ordered In0.25Ga0.5Al0.25Sb (I-4, no. 82) by DFT (r2SCAN) -> magnetization M 0.00 μ_B/atom